Calculations on a (101) slab of Ag-Cu compound Ag9Cu (P4/mmm, No. 123) (11.3 Å film) with HSE06 (remark: doubtful: it includes the strain energy of another functional's geometry) yield a surface energy per unit area of 0.9 J m⁻².
Calculations on a (110) slab of V-Mn-Al compound V4MnAl (P4/mmm, No. 123) (8.4 Å film) with MS-B86bl (remark: doubtful: it includes the strain energy of another functional's geometry) yield a surface energy per unit area of 2.4 J m⁻².
With LDA, we obtain for a (11-20) slab of Ir-Co compound Ir3Co4 (R-3m, No. 166) (3.9 Å film) a theoretical energy band gap of 0.0 eV.
Calculations on the (100) surface of Ni4Au2Sn7 (C2/m) (6.6 Å film) with r2SCAN yield a mean density of states in a window of roughly ±0.2 eV centred on E_F of 0.622 states/eV per atom.
Calculations on a sheet of ordered AgBr0.5Cl1.5 (Pm, No. 6) (3 layers) with rVV10 (remark: doubtful) yield an electron work function of 7.0 eV.
Calculations on the (010) surface of MgCd3S2Te2 (Cm) (4.3 Å film) with HSE06 yield a theoretical min. direct gap of 3.200 eV.
With r2SCAN+SOC, we obtain for a (0001) slab of Ti-Ta-Mo compound Ti2TaMo2 (R-3m, No. 166) (13.9 Å film) a surface energy per unit area of 2.5 J m⁻².
With HSE06, we obtain for the H(i)^{0} defect in sodium iridium lead oxide NaIrPb2O6 (R3, No. 146) (40-atom cell, from the pure elements) (remark: doubtful: it includes the strain energy of another functional's geometry) an energy of formation of -1.1 eV.
With HSE06, we obtain for Co substituting for Au in Au3Cu (Pm-3m) (1 in 24) an energy of substitution of -0.1 eV.
With r2SCAN+D3(BJ), we obtain for Cl substituting for Se in HfSnS3Se (P-1) (1 in 4) an energy of substitution of -0.5 eV.
With r2SCAN+D3(BJ)-ATM, we obtain for a neutral Al vacancy (site 1 of 2) in Ga2Al3As5 (C2) (40-atom cell, from the pure elements) (remark: doubtful: it includes the strain energy of another functional's geometry) an energy of formation of 4.5 eV.
With LDA, we obtain for a (001) film of CeTeCl (about 8 Å thick, with Se for the outermost Te) a total magnetic moment per atom of 0.3 Bohr magnetons per atom.
With HSE12s, we obtain for the cadmium palladium telluride CdPd8Te6 (Cm, No. 8) (close pair) a mean density of states in a window of roughly ±0.4 eV centred on E_F of 0.385 states/eV per atom.
Calculations on BaIrSbO6 (P312) with MACE-MPA-0 (machine-learned potential) yield a frequency of the lowest Γ-point optical mode (negative values denote imaginary frequencies) of 80.96 1/cm.
With HSEsol, we obtain for Cu3NiV4O14 (P1) a hole effective mass (harmonic mean over directions) of 1.889 m_0, a largest atomic spin magnetic moment of 1.713 μB and an E_mix (ref. Cu2V2O7 and Ni2V2O7, both C2/c) of 0.904 meV/atom.
Calculations on a (11-20) slab of lanthanum palladium silicide LaPdSi (P6_3/mmc, No. 194) (8.4 Å film) with LDA yield a mean density of states in a window of roughly ±0.2 eV centred on E_F of 1.020 states/eV per atom.
With OFR2, we obtain for a (010) slab of Au-Sn-Bi compound Au2SnBi2 (P2_1/m, No. 11) (8.6 Å film) (remark: doubtful) a mean density of states in a window of roughly ±0.2 eV centred on E_F of 0.371 states/eV per atom.
Calculations on the Fe(Pd)^{0} defect (next to 4 Hf and 8 Pd) in Hf-Fe-Pd compound HfFePd6 (P4/mmm, No. 123) (32-atom cell) with r2SCAN yield a mean density of states in a window of roughly ±0.4 eV centred on E_F of 0.450 states/eV per atom, a spin polarization P close to the Fermi level of -44.57 %, a net μ_spin per cell of 21.48 μB and a largest atomic spin magnetic moment of 3.670 μB.
Calculations on the Pd(Pt) defect in cobalt platinum selenide CoPt3Se8 (R-3m, No. 166) (8.33% Pd) with rVV10 yield a mean density of states in a window of roughly ±0.4 eV centred on E_F of 0.435 states/eV per atom.
With r2SCAN50, we obtain for the Se(Mo)^{0} defect (site 1 of 3) in ordered W0.25Mo0.75SSe (Pmm2, No. 25) (24-atom cell) (remark: doubtful) a theoretical largest energy gap near the Fermi level of 2.140 eV and a theoretical E_LUMO − E_HOMO of 2.140 eV.
With vdW-DF3-opt2, we obtain for ScTiCu4Al2 (Fddd) a mean density of states in a window of roughly ±0.4 eV centred on E_F of 0.338 states/eV per atom.
With PBEsol+D3(BJ), we obtain for the (101) surface of Sr3Al2O6 (I4/mmm) (11.0 Å film) an E_vac − E_CBM of 2.2 eV.
With optB88-vdW, we obtain for the Pt(i)^{0} defect in La-Rh-Pt-Sn compound La3RhPt2Sn3 (P31m, No. 157) (27-atom cell) a mean density of states in a window of roughly ±0.4 eV centred on E_F of 0.448 states/eV per atom.
With r2SCAN, we obtain for the Sc(Ca) defect in calcium manganese nickel arsenide Ca2MnNi3As4 (C222, No. 21) (1 in 6) a mean density of states in a window of roughly ±0.4 eV centred on E_F of 0.390 states/eV per atom, a spin polarization P close to the Fermi level of 7.50 %, a net μ_spin per cell of 11.54 μB and a largest atomic spin magnetic moment of 3.883 μB.